crystal & space group & case & functional & remark & result \\
\hline
Au$_2$GaGe$_3$As (001) surface & Pmma & - & RPBE & - & adsorption energy of OH by RPBE -0.59 eV \\
Zr7C3S6 & P-31m & (0001) surface & RPBE & - & adsorption energy of OH by RPBE -2.45 eV; adsorption energy of CO by RPBE -1.04 eV; adsorption energy of OH less that of CO by RPBE -1.41 eV \\
CuSbSe (110) surface & Pmn2$_1$ & - & RPBE & - & adsorption energy of OH by RPBE 0.44 eV; adsorption energy of OOH by RPBE 3.82 eV; adsorption energy of OH less that of OOH by RPBE -3.38 eV \\
Pt$_3$Ag$_2$B & Cmcm & slab: large & RPBE & −0.65 eV on another face & adsorption energy of OH by RPBE 0.54 eV \\
NaC$_6$Sb$_3$ (0001) surface & P-3m1 & slab: large & RPBE & - & adsorption energy of OH by RPBE 1.49 eV; adsorption energy of OOH by RPBE 4.72 eV; adsorption energy of OH less that of OOH by RPBE -3.23 eV \\
AgPd$_7$O$_{12}$ (001) surface & P2/m & slab: large & RPBE & - & adsorption energy of OH by RPBE 1.47 eV; adsorption energy of OOH by RPBE 4.24 eV; adsorption energy of OH less that of OOH by RPBE -2.77 eV \\